{"formula": "monoclinic YScTa2O8", "sg": "No. 3", "xc": "PBE", "mean atomic volume [Å³/atom]": 12.4}
{"formula": "orthorhombic B2NP", "sg": "No. 35", "case": "at 1.5 GPa", "xc": "PBE+D3(BJ)", "remark": "doubtful: the gap is so narrow that the bands may be inverted", "hole effective mass (harmonic mean over directions) [m_e]": 0.430}